sodalite-type Cd4Al6O12S, neutral Al_Cd center, 46-atom supercell, elemental reference states | HSE (remark: doubtful: it includes the strain energy of another functional's geometry) | E_form -1.1 eV
ordered In0.25Al0.75P0.5As0.5 in P3m1, neutral Al_In center, 72-atom supercell, elemental reference states | GGA-PBEsol | E_form -0.8 eV
TaW3S7Se in Pm, neutral Se_S center (site 2 of 7), 24-atom supercell, elemental reference states | r2SCAN+SOC (remark: doubtful: it includes the strain energy of another functional's geometry) | E_form 0.5 eV
LaV2Si2C in P4/mmm, neutral Si_i center, 24-atom supercell, elemental reference states | MACE-MPA-0 (machine-learned potential) | E_form 3.5 eV
Ti6ZnBi in Pm-3, neutral Bi_Zn center, 32-atom supercell, elemental reference states | optPBE-vdW (remark: doubtful: it includes the strain energy of another functional's geometry) | E_form 0.1 eV
Cd2Zn4S3Te3 in P3m1, neutral V_Te center (site 3 of 3), 48-atom supercell, elemental reference states | GGA-PBEsol | E_form 3.1 eV
TaNb3C2 in Pmn21, neutral C vacancy (next to 4 Nb and 2 Ta), 24-atom cell, from the pure elements | r²SCAN | E_form 3.4 eV
Sr2Ag3AlSn4 in P-4m2, neutral Ag vacancy (5-fold site), 30-atom cell, from the pure elements | r2SCAN+D3(BJ)-ATM | E_form 0.5 eV
SnPtS3Se in C2/m, neutral Pt_Sn center (next to 4 S and 2 Se), 48-atom supercell, elemental reference states | GGA-PBEsol | E_form -0.1 eV
In3GaSe2S2 in Cm, neutral In vacancy (next to 1 Ga, 1 S and 2 Se), 24-atom cell, from the pure elements | optB86b-vdW (remark: doubtful: it includes the strain energy of another functional's geometry) | E_form 2.9 eV
Ba2Au3Sn4As in P-4m2, neutral V_Sn center (site 2 of 3), 30-atom supercell, elemental reference states | SG4 (remark: doubtful: it includes the strain energy of another functional's geometry) | E_form 1.6 eV
Mg2Ga5 in I4/mmm, neutral V_Ga center (8-fold site), Mg-rich case, periodic cell with 28 atoms | SevenNet-0 (machine-learned potential) | E_form 0.5 eV
Zr3CoPtNiAl3 in P3, neutral Al_Zr center, 27-atom supercell, elemental reference states | r²SCAN | E_form 1.1 eV
MgIn2VO6 in R3, neutral Mg_In center (site 2 of 2), 40-atom supercell, elemental reference states | r²SCAN (remark: doubtful: the run may have ended in a false, metastable or unconverged electronic or spin state) | E_form -2.8 eV
Si3CGe2 in C2221, neutral C_Si center (next to 1 C), 24-atom supercell, elemental reference states | GGA-PBEsol | E_form 2.5 eV
YZnAsO in R-3m, neutral O_i center, 32-atom supercell, elemental reference states | r2SCAN+D3(BJ) | E_form -2.1 eV
Zr2CoNi9 in P4/mmm, neutral Zr vacancy, 48-atom cell, from the pure elements | GGA-PBEsol | E_form 3.7 eV
AuCu2Zn in P4/mmm, neutral Au_Cu center, 32-atom supercell, elemental reference states | PET-OMAD-S (machine-learned potential) | E_form 0.0 eV
Zr2TiS6 in P-3m1, neutral Zr vacancy, 36-atom cell, from the pure elements | rVV10 | E_form 8.6 eV
TiMo3Se2Te6 in P3m1, neutral V_Se center (next to 3 Mo), 36-atom supercell, elemental reference states | PET-OMAD-S (machine-learned potential) (remark: doubtful: it includes the strain energy of another functional's geometry) | E_form 3.1 eV
ordered SrAu2Ga1.5Al0.5 in P-4m2, neutral Ga_i center, 30-atom supercell, elemental reference states | TM (remark: doubtful: it includes the strain energy of another functional's geometry) | E_form 1.1 eV
Mo2ZnO4 in P-1, neutral V_Zn center, 42-atom supercell, elemental reference states | HSE (remark: doubtful: it includes the strain energy of another functional's geometry) | E_form 0.1 eV
Ba4PdSeI2 in P2/m, neutral Se_Pd center, 32-atom supercell, elemental reference states | SOGGA (remark: doubtful: it includes the strain energy of another functional's geometry) | E_form -3.3 eV
shandite Co3Sn2Se2 in R-3m, neutral Se vacancy, 28-atom cell, from the pure elements | HSE (remark: doubtful: it includes the strain energy of another functional's geometry) | E_form 2.0 eV
CsRbS2 in Imm2, neutral Cs vacancy, 32-atom cell, from the pure elements | GGA-PBEsol | E_form 2.8 eV
IrO3 (iridium trioxide) in R-3c, neutral V_Ir center, O-rich case, periodic cell with 32 atoms | GGA-PBEsol | E_form 4.2 eV
Pt3Cu8 in C2/m, neutral Cu-on-Pt antisite (next to 11 Cu and 1 Pt), 33-atom cell, Pt-rich | PET-MAD-S 1.6 (machine-learned potential) | E_form 0.7 eV
NbSn5 in Pmma, neutral O interstitial, 24-atom cell, Sn-rich | GGA-PBEsol | E_form -1.8 eV
BaMgGe in P213, neutral Mg_i center, 24-atom supercell, elemental reference states | PET-OMat-S (machine-learned potential) | E_form 1.4 eV
ordered Sr0.5Ca0.5RuGe in P4mm, neutral Ru_i center, 24-atom supercell, elemental reference states | N12 | E_form 2.5 eV
CuHg2GaSe4 in I-42m, neutral V_Se center, 32-atom supercell, elemental reference states | HSE (remark: doubtful: it includes the strain energy of another functional's geometry) | E_form 2.1 eV
AgAl in I4mm, neutral Ag vacancy (site 2 of 4), 24-atom cell, Al-rich | DFT-LDA (remark: doubtful: it includes the strain energy of another functional's geometry) | E_form 0.9 eV